r2SCAN+SOC predicts that hole transport in InLaF6 (Fm-3m) has a Seebeck coefficient at 600 K and a carrier concentration of 1e+18 cm⁻³ of 799 μV K⁻¹, a Seebeck coefficient at 600 K and a carrier concentration of 1e+19 cm⁻³ of 601 μV K⁻¹, a Seebeck coefficient at 600 K and a carrier concentration of 1e+20 cm⁻³ of 403 μV K⁻¹ and a Seebeck coefficient at 600 K and a carrier concentration of 1e+21 cm⁻³ of 209 μV K⁻¹.

HSE06+SOC gives holes in Ba2ZnAsN (P21/m) a Seebeck coefficient at 600 K and a carrier concentration of 1e+18 cm⁻³ of 569 μV K⁻¹, a Seebeck coefficient at 600 K and a carrier concentration of 1e+19 cm⁻³ of 371 μV K⁻¹, a Seebeck coefficient at 600 K and a carrier concentration of 1e+20 cm⁻³ of 174 μV K⁻¹ and a Seebeck coefficient at 600 K and a carrier concentration of 1e+21 cm⁻³ of 22 μV K⁻¹.

r2SCAN+SOC gives holes in Sc2Rh5AlB2 (P4/mbm) (remark: The undoped crystal's own electrons and holes change the coefficient by 10 μV/K or more up to 10²¹ per cm³ at 300 K, up to 10²¹ at 600 K and up to 10²¹ at 900 K, and the second set's often at heavier doping and lower temperature too. Those values hang on the overlap, and on giving electrons and holes the same relaxation time. r2SCAN can close a real gap. HSE06 gives these bands no gap) a Seebeck coefficient at 600 K and a carrier concentration of 1e+18 cm⁻³ of 34 μV K⁻¹, a Seebeck coefficient at 600 K and a carrier concentration of 1e+19 cm⁻³ of 34 μV K⁻¹, a Seebeck coefficient at 600 K and a carrier concentration of 1e+20 cm⁻³ of 34 μV K⁻¹ and a Seebeck coefficient at 600 K and a carrier concentration of 1e+21 cm⁻³ of 31 μV K⁻¹.

HSE06+SOC predicts that conduction electrons in ordered MgTe0.75S0.25 (Pmn21) has a Seebeck coefficient at 600 K and a carrier concentration of 1e+18 cm⁻³ of -384 μV K⁻¹, a Seebeck coefficient at 600 K and a carrier concentration of 1e+19 cm⁻³ of -197 μV K⁻¹ and a Seebeck coefficient at 600 K and a carrier concentration of 1e+20 cm⁻³ of -65 μV K⁻¹.

r2SCAN+SOC predicts that holes in CaGeO3 perovskite (Pnma) has a Seebeck coefficient at 600 K and a carrier concentration of 1e+18 cm⁻³ of 784 μV K⁻¹, a Seebeck coefficient at 600 K and a carrier concentration of 1e+19 cm⁻³ of 586 μV K⁻¹, a Seebeck coefficient at 600 K and a carrier concentration of 1e+20 cm⁻³ of 389 μV K⁻¹ and a Seebeck coefficient at 600 K and a carrier concentration of 1e+21 cm⁻³ of 204 μV K⁻¹.

HSE06+SOC predicts that conduction electrons in BiBa4AsO (I4mm) has a Seebeck coefficient at 600 K and a carrier concentration of 1e+18 cm⁻³ of -435 μV K⁻¹, a Seebeck coefficient at 600 K and a carrier concentration of 1e+19 cm⁻³ of -245 μV K⁻¹ and a Seebeck coefficient at 600 K and a carrier concentration of 1e+20 cm⁻³ of -97 μV K⁻¹.

r2SCAN+SOC predicts that conduction electrons in ScCuCaTe2Se (Cmcm) (remark: The undoped crystal's own electrons and holes change the coefficient by 10 μV/K or more up to 10¹⁸ per cm³ at 600 K and up to 10¹⁹ at 900 K, and the second set's often at heavier doping and lower temperature too. Those values, of which some even have their sign reversed, hang on the gap, and on giving electrons and holes the same relaxation time. r2SCAN usually makes a gap too narrow. HSE06 gives these bands a gap of 0.84 eV) has a Seebeck coefficient at 600 K and a carrier concentration of 1e+18 cm⁻³ of -284 μV K⁻¹, a Seebeck coefficient at 600 K and a carrier concentration of 1e+19 cm⁻³ of -347 μV K⁻¹, a Seebeck coefficient at 600 K and a carrier concentration of 1e+20 cm⁻³ of -174 μV K⁻¹ and a Seebeck coefficient at 600 K and a carrier concentration of 1e+21 cm⁻³ of -67 μV K⁻¹.

r2SCAN+SOC gives holes in SrLa2Se4 (I-42d) a Seebeck coefficient at 600 K and a carrier concentration of 1e+18 cm⁻³ of 647 μV K⁻¹, a Seebeck coefficient at 600 K and a carrier concentration of 1e+19 cm⁻³ of 450 μV K⁻¹, a Seebeck coefficient at 600 K and a carrier concentration of 1e+20 cm⁻³ of 265 μV K⁻¹ and a Seebeck coefficient at 600 K and a carrier concentration of 1e+21 cm⁻³ of 119 μV K⁻¹.

r2SCAN+SOC gives conduction electrons in CuAu-ordered copper indium disulfide (remark: The undoped crystal's own electrons and holes change the coefficient by 10 μV/K or more up to 10¹⁸ per cm³ at 600 K and up to 10¹⁹ at 900 K, and the second set's often at heavier doping and lower temperature too. Those values hang on the gap, and on giving electrons and holes the same relaxation time. r2SCAN usually makes a gap too narrow. HSE06 gives these bands a gap of 1.12 eV) a Seebeck coefficient at 600 K and a carrier concentration of 1e+18 cm⁻³ of -207 μV K⁻¹, a Seebeck coefficient at 600 K and a carrier concentration of 1e+19 cm⁻³ of -133 μV K⁻¹ and a Seebeck coefficient at 600 K and a carrier concentration of 1e+20 cm⁻³ of -52 μV K⁻¹.

r2SCAN+SOC predicts that hole transport in BaBe2B2O6 (Fddd) has a Seebeck coefficient at 600 K and a carrier concentration of 1e+18 cm⁻³ of 767 μV K⁻¹, a Seebeck coefficient at 600 K and a carrier concentration of 1e+19 cm⁻³ of 569 μV K⁻¹, a Seebeck coefficient at 600 K and a carrier concentration of 1e+20 cm⁻³ of 372 μV K⁻¹ and a Seebeck coefficient at 600 K and a carrier concentration of 1e+21 cm⁻³ of 187 μV K⁻¹.

HSE06+SOC gives hole transport in In3SbS6 (P21/m) a Seebeck coefficient at 600 K and a carrier concentration of 1e+18 cm⁻³ of 704 μV K⁻¹, a Seebeck coefficient at 600 K and a carrier concentration of 1e+19 cm⁻³ of 506 μV K⁻¹, a Seebeck coefficient at 600 K and a carrier concentration of 1e+20 cm⁻³ of 309 μV K⁻¹ and a Seebeck coefficient at 600 K and a carrier concentration of 1e+21 cm⁻³ of 125 μV K⁻¹.

r2SCAN+SOC predicts that hole transport in C6H10CdCl4N2 (P21/c) has a Seebeck coefficient at 600 K and a carrier concentration of 1e+18 cm⁻³ of 670 μV K⁻¹, a Seebeck coefficient at 600 K and a carrier concentration of 1e+19 cm⁻³ of 472 μV K⁻¹, a Seebeck coefficient at 600 K and a carrier concentration of 1e+20 cm⁻³ of 281 μV K⁻¹ and a Seebeck coefficient at 600 K and a carrier concentration of 1e+21 cm⁻³ of 117 μV K⁻¹.

HSE06+SOC predicts that electrons in KSb2(PO4)(SO4)2 (P-1) has a Seebeck coefficient at 600 K and a carrier concentration of 1e+18 cm⁻³ of -687 μV K⁻¹, a Seebeck coefficient at 600 K and a carrier concentration of 1e+19 cm⁻³ of -489 μV K⁻¹, a Seebeck coefficient at 600 K and a carrier concentration of 1e+20 cm⁻³ of -292 μV K⁻¹ and a Seebeck coefficient at 600 K and a carrier concentration of 1e+21 cm⁻³ of -112 μV K⁻¹.

HSE06+SOC gives conduction electrons in AlCuGeSe4 (I-4) a Seebeck coefficient at 600 K and a carrier concentration of 1e+18 cm⁻³ of -586 μV K⁻¹, a Seebeck coefficient at 600 K and a carrier concentration of 1e+19 cm⁻³ of -390 μV K⁻¹, a Seebeck coefficient at 600 K and a carrier concentration of 1e+20 cm⁻³ of -205 μV K⁻¹ and a Seebeck coefficient at 600 K and a carrier concentration of 1e+21 cm⁻³ of -76 μV K⁻¹.

HSE06+SOC predicts that conduction electrons in AlZn2AgSe4 (I-42m) has a Seebeck coefficient at 600 K and a carrier concentration of 1e+18 cm⁻³ of -343 μV K⁻¹, a Seebeck coefficient at 600 K and a carrier concentration of 1e+19 cm⁻³ of -161 μV K⁻¹ and a Seebeck coefficient at 600 K and a carrier concentration of 1e+20 cm⁻³ of -49 μV K⁻¹.

HSE06+SOC predicts that hole transport in Lu2(CN2)3 (lutetium carbodiimide) (R-3c) has a Seebeck coefficient at 600 K and a carrier concentration of 1e+18 cm⁻³ of 805 μV K⁻¹, a Seebeck coefficient at 600 K and a carrier concentration of 1e+19 cm⁻³ of 607 μV K⁻¹, a Seebeck coefficient at 600 K and a carrier concentration of 1e+20 cm⁻³ of 409 μV K⁻¹ and a Seebeck coefficient at 600 K and a carrier concentration of 1e+21 cm⁻³ of 212 μV K⁻¹.